Simulation summary

formula & symmetry & case & theory & remark & result & measured \\
\hline
slab model of the orthorhombic Pca21 HfO$_{2}$ (101) surface (free-standing, 8 cation layers) & - & polar axis c, with 4 H2O taken up on each face and 1 × (H⁺ taken off on the positive face and H⁺ added on the negative face) per 36 Å² cell & r2SCAN+rVV10 & not checked against measurements & surface stress along the cell's 5.01 Å edge (positive if tensile) 0.27 N/m; surface stress perpendicular to the cell's 5.01 Å edge (positive if tensile) 0.07 N/m; magnitude of the shear surface stress along the cell's 5.01 Å edge 0.51 N/m & - \\
polar orthorhombic (Pca21) Hf0.5Zr0.5O2 with Ce on 6.25% of the cation sites & - & (001) film at 0% biaxial strain, one quasi-random Hf15Zr15Ce2O64 cell & r2SCAN+rVV10 & - & effective coordination number of O 3.4; mean bond length of O 2.145 Å & - \\
Al$_{3}$Sc & - & open [11$\bar{2}$] step on the (111) surface, L12 structure, unreconstructed, one layer high, from the vicinal (243) surface with terraces 8.6 Å wide, lowest-energy edge termination in PBEsol at midway chemical potentials, whose least coordinated atom is Sc with 6 neighbours, with 0.33 more Sc atoms per period than the crystal and its terraces would have, for the Sc atom with 11 neighbours within 3.46 Å & GGA-PBEsol & - & outward displacement from the bulk site (normal to the vicinal surface) 0.01 Å; mean change in its bond lengths from the bulk 0.4 %; centre of its occupied d states (relative to the Fermi level) -1.65 eV & - \\
clean Si-Co-Si trilayer-terminated CoSi$_{2}$(111) & - & C atom (in C2H5Al; bonded to 3 H and C) of reacted AlEt3 (split into C2H5Al (on Co and Si) and 2 × C2H5 (on Si)), coverage 0.91 per nm² & r2SCAN+rVV10 & other products may be lower & bond length C-H 1.09 Å; bond length C-C 1.53 Å; height above the adsorbate-free surface's top heavy atom 3.7 Å & - \\
CaSi & Cmcm & missing Si atom (v$_{\mathrm{Si}}$) & RPBE & the same calculation in r2SCAN missed its lab check on diffusion in compounds & effective formation energy (stoichiometric crystal at 300 °C) 1.23 eV & - \\
SiH$_{2}$(CH$_{3}$)$_{2}$* dissociation into SiH$_{2}$CH$_{3}$* and CH$_{3}$* on Co(0001) & - & - & harmonic transition-state theory on rev-vdW-DF2 & this method missed its lab check on barriers; the path may rise further; it probably has a faster way to split; only an estimate, as no saddle converged; further bonds break past the saddle & log10 of the forward rate constant in s⁻¹ (200 °C) 11.5; log10 of the forward rate constant in s⁻¹ (300 °C) 11.6; log10 of the forward rate constant in s⁻¹ (400 °C) 11.7; log10 of the backward rate constant in s⁻¹ (300 °C, per site at unit coverages) -1.1; log10 of the reaction probability per collision from the gas (300 °C) -1.1 & - \\
AlH* dissociation to Al* and H* on the Ir(111) surface & - & - & r2SCAN+rVV10//rev-vdW-DF2 & the same calculation in rev-vdW-DF2 missed its lab check; an earlier saddle may be higher & activation barrier from the adsorbed reactant 0.12 eV & - \\
polar orthorhombic (Pca21) HfO$_{2}$ with Si on 6.25% of the cation sites & - & (111) film at -2% biaxial strain, one quasi-random Hf30Si2O64 cell, uniform polarization reversal with the polar and spacer layers swapping roles & DFT-LDA & not checked against measurements & energy of the reversed state relative to the start, with the dopants left in place 0.0 meV per formula unit; spontaneous polarization (half the charge switched along c) 48.4 μC/cm² & - \\
Al & Fm$\bar{3}$m & (553)-oriented surface, unreconstructed, vicinal to (111) & RPBE on rescaled PBEsol geometries & not checked against measurements & work function 3.99 eV & Al (fcc, Fm-3m): work function 4.2 eV (photoelectric) \\
NiP & Pbca & - & optB88-vdW//rev-vdW-DF2 & not checked against measurements & harmonic free energy of formation at 200 °C (from solid Ni and black phosphorus) -0.413 eV/atom; harmonic free energy of formation at 300 °C (from solid Ni and black phosphorus) -0.412 eV/atom; harmonic free energy of formation at 400 °C (from solid Ni and black phosphorus) -0.411 eV/atom & - \\
amorphous phase of In-Ga-Zn-O with 3:1:1 cation stoichiometry & - & O atom (bonded to 2 In and 2 Zn; 3.83 Å from the defect) at interstitial H (charge +1; as a hydroxyl; nearest metals In at 2.5 Å, Zn at 2.6 Å, In at 2.8 Å, In at 2.8 Å and Zn at 2.8 Å) & HSE06 on r2SCAN geometries & such values missed their lab check; a learned potential made the glass; includes a lasting rearrangement of the glass & quadrupole coupling C_Q of ¹⁷O 2.88 MHz & - \\
beta-Si$_{3}$N$_{4}$ & - & Ge–Si complex (Ge$_{\mathrm{Si}}$–Si$_{\mathrm{N}}$), charge +3, Cs symmetry, local vibrational mode: the 3rd highest of 4, mostly of atoms other than the defect's Si, in a phonon gap & RPBE at r2SCAN's lattice & its lab check passed, but had no case like this; may lie within the host's longitudinal optical band & harmonic wavenumber 775 cm-1 & - \\
zinc-blende Ge$_{0.5}$Si$_{0.5}$ & - & Be substituting for Si (Be$_{\mathrm{Si}}$), in the growth that favours it most, with chemical potentials relative to the elements of 0 eV for Be and 0 eV for Si & r2SCAN with HSE06 band edges & not checked against measurements & formation energy with Fermi level at valence band top (charge -2) 2.11 eV; formation energy with Fermi level in mid gap 1.01 eV & - \\
reaction Al(dmap)(CH3)* → Al(dmap)* + CH3* on Cu(111) & - & dmap: 1-dimethylamino-2-propoxide & rev-vdW-DF2 & - & Al-C distance in the transition state (breaking bond) 2.83 Å; magnitude of the transition state's imaginary frequency (rigid slab) 92 cm-1; net Bader charge on the adsorbate in the transition state 0.64 e; zero-point correction to the forward barrier -0.03 eV & - \\
amorphous phase of In-Ga-Zn-O with 2:1:2 cation stoichiometry & - & Zn atom (bonded to 4 O at 1.91 to 2.06 Å), defect-free, quenched sample 3 & r2SCAN meta-GGA & such values missed their lab check; a learned potential made the glass & quadrupole coupling C_Q of ⁶⁷Zn 19.7 MHz; field-gradient asymmetry η 0.56 & - \\
wurtzite-structure Al$_{0.67}$Sc$_{0.33}$N containing 8.33 at.% magnesium and 8.33 at.% silicon relative to total cations & - & stress-free, one quasi-random Al24Sc16Si4Mg4N48 cell & GGA-PBEsol & the same calculation in r2SCAN+rVV10 missed its lab check & optical permittivity perpendicular to c 5.43; optical permittivity along c 5.76 & - \\
wurtzite GaN & P6$_{3}$mc & N interstitial (N$_{\mathrm{i}}$), in its lowest form at each charge & HSE06 hybrid DFT & not checked against measurements & relaxation volume (charge +1, Fermi level at the valence band top) 13.0 Å³; relaxation volume (charge +1, Fermi level at the conduction band bottom) 19.1 Å³; slope of the formation energy with tensile biaxial strain in the (001) plane (charge +1, Fermi level at the valence band top) -280 meV/%; slope of the formation energy with tensile strain under uniaxial stress along [100] (charge +1, Fermi level at the valence band top, minimum over orientations) -118 meV/%; slope of the formation energy with tensile strain under uniaxial stress along [100] (charge +1, Fermi level at the valence band top, maximum over orientations) -49 meV/% & - \\
Si$_{2}$N$_{2}$O glass & - & reaction Si-N + NH3 → Si-NH2 + H-N of one molecule with one Si-N bond, at the bond with the lowest transition state found & r2SCAN+rVV10 & barely checked against measurements; a learned potential made the glass; probably about 0.2 eV too low, to judge by coupled cluster on molecules & activation barrier (from the molecule's lowest state beside the bond) 0.45 eV & - \\
monoclinic (P21/c) ZrO2 with Mg on 3.12% of the cation sites and compensating vacancies on 1.56% of the O sites & - & clamped to the polar phase's (111) plane at +2% biaxial strain, in its own lowest orientation, one quasi-random Zr31MgO63 cell & r2SCAN+rVV10 & not checked against measurements & shortest edge of the pseudocubic cell 4.978 Å; middle edge of the pseudocubic cell 5.136 Å; longest edge of the pseudocubic cell 5.330 Å & - \\
an extra F atom in amorphous W2N & - & in one cell, at the most stable site, with nearby atoms W 2.22, W 2.26, N 2.42, N 2.47, N 2.52, W 2.58 Å away & r2SCAN meta-GGA & a most stable site has a host atom moved to another place, and a lower one may have been missed; a learned potential made the glass & Bader charge of F -0.77 e; rough partial volume of F 2.7 Å³; largest displacement of a host atom (one of N) 2.05 Å & - \\
the aqueous cleavage of the Ge-Ge bond of GeH2(OH)-GeH3 (a cluster model of germanium) by F⁻ & - & 3 further explicit waters, etchant at 1 mol/L, a second alternative to the lowest path found, associative path & PBE0-D3(BJ)/SMD//B3LYP-D4 & this method missed its lab check; rough, as a constrained structure stands in for a saddle; ωB97M-V's barriers for Ge and SiGe are far above those from measured etch rates & Gibbs energy barrier at 25 °C (largest rise from the reactants or any minimum reached first) 123.2 kJ/mol & - \\
amorphous phase of In-Ga-Zn-O with 1:3:2 cation stoichiometry & - & Ga atom (bonded to 6 O; to 4 O without the defect; 3.89 Å from the defect) at an O vacancy (charge +2; the missing O was bonded to 1 In, 1 Ga and 1 Zn; nearest metals In at 2.2 Å, Ga at 2.5 Å, Zn at 2.7 Å, Zn at 3.0 Å and Ga at 3.8 Å) & r2SCAN meta-GGA & such values missed their lab check; a learned potential made the glass; includes a lasting rearrangement of the glass & quadrupole coupling C_Q of ⁷¹Ga 14.7 MHz; field-gradient asymmetry η 0.55 & - \\
the reaction SiI3OC(CH3)(CHC(CH3)(O))* → SiI2OC(CH3)(CHC(CH3)(O))* + I* on Si-terminated IrSi(011) (axes b < a < c) & - & - & optB88-vdW//rev-vdW-DF2 & the same calculation in rev-vdW-DF2 missed its lab check; the barrier may be too low, as DFT didn't follow the whole path & energy of the transition state relative to the gas-phase reactant -2.34 eV & - \\
4H-SiC (P63mc) with Sn on 6.25% of the C sites (3.0×10²¹ cm⁻³) & - & periodic array of neutral dopants, site beside 4 Si (hexagonal), at the undoped r2SCAN lattice, site symmetry 3m, no spin-orbit coupling & HSE06 on r2SCAN geometries & not checked against measurements; another form is close in energy, and other methods may prefer it; the doped cell is a semimetal & shift on doping of the lowest level into which the valence band edge splits -0.342 eV; spectral weight of the lowest level into which the valence band edge splits 70 %; shift on doping of the second-lowest level into which the valence band edge splits 2.978 eV; spectral weight of the second-lowest level into which the valence band edge splits 8 %; shift on doping of the third-lowest level into which the valence band edge splits 3.602 eV; spectral weight of the third-lowest level into which the valence band edge splits 7 % & - \\
Si(100)-(2×1) surface with every dimer terminated by one H per atom, loaded with 0.8 HF/nm² & - & reaction HF(g) → HF(surface, split or whole), 1.18 nm² cell & HSE06//r2SCAN+rVV10 & r2SCAN+rVV10 missed its lab check on metals; a rebuilt layer, which a real surface needn't reach & mean reaction energy (from zero up to this coverage) -0.95 eV & - \\
Ge(100)-(2×1) with coadsorbed OH and H (one pair per dimer, all OH along one edge of the dimer row) & - & band of the antisymmetric deformation of CH3 bonded to C (mixed with the scissor of CH2 bonded to C and N; 6 modes per cell) at the reacting site after the step O-H* + Hf(NEtMe)4 → O-Hf(NEtMe)3* + HNEtMe, 1.3 nm² cell & r2SCAN+rVV10 & not checked against measurements; this method's intensities are noisy on Si and Ge, and weak ones by twofold or more; the product may have lower forms & infrared intensity (per cell, field normal to the surface) 11 km/mol & - \\
CH$_{2}$NHC* → CHNHC* + H* on Ru(10$\bar{1}$1) & - & - & rev-vdW-DF2 & - & C-H distance in the transition state (breaking bond) 1.59 Å; magnitude of the transition state's imaginary frequency (rigid slab) 872 cm-1; net Bader charge on the adsorbate in the transition state -0.81 e; zero-point correction to the forward barrier -0.16 eV & - \\
slab model of the orthorhombic Pca21 ZrO$_{2}$ (001) surface (free-standing, 6 cation layers) & - & polar axis c, 1×2 cell, with 2 × (OH⁻ added on the positive face and H⁺ added on the negative face), doped with 1 Ge for Zr per 53 Å² cell, dopants in the outermost cation layer at the polarization's positive face & PBEsol on r2SCAN+rVV10 geometries & not checked against measurements; sensitive to the arrangement of H & change on doping in the vacuum-level step (polarization's positive face minus polarization's negative face) -0.08 eV & - \\
two-atom system of uncharged K and Cr in free space & - & lowest electronic state found, relative to the separate atoms & scalar-relativistic r2SCAN & not checked against measurements & interaction energy (1.8 Å apart) 3.670 eV; interaction energy (2 Å apart) 1.852 eV; interaction energy (2.2 Å apart) 0.861 eV; interaction energy (2.4 Å apart) 0.262 eV; interaction energy (2.6 Å apart) -0.111 eV; interaction energy (2.8 Å apart) -0.337 eV & - \\
4H-SiC & - & vacancy–O complex (v$_{\mathrm{Si}}$–O$_{\mathrm{i}}$), 4H polytype, charge +1, spin 1/2, on the hexagonal site of Si, about Cs symmetry, nucleus: C with 3 Si at 1.84 Å, with the most spin & HSE06 hybrid DFT & a lower, rearranged state exists & isotropic ¹³C hyperfine coupling a 95.1 MHz; axial ¹³C hyperfine coupling b (A∥ = a + 2b) 63.1 MHz; net spin on the atom (in its Voronoi cell) 0.713 electrons; net s spin on the atom (in its PAW sphere) 0.026 electrons; net p spin on the atom (in its PAW sphere) 0.357 electrons & - \\
reaction H$_{2}$* + F* → HF* + H* on Mo(110) precovered with 10.7 F per nm² & - & 1.12 nm² cell & rev-vdW-DF2 & this method missed its lab check on clean surfaces' barriers; an adsorbed state may be short-lived; the layer rearranges into a higher form than its reference, and a lower one may exist; the layer has a lower arrangement that the search missed & activation barrier from the separately adsorbed reactants 1.05 eV & - \\
gaseous ZrCl(OH)3 & - & name: chlorotrihydroxozirconium & ωB97X-D3(BJ) & - & Hirshfeld charge on the Zr atom 0.83 e; Hirshfeld charge on the Cl atom -0.25 e; Hirshfeld charge on each hydroxo ligand -0.19 e & - \\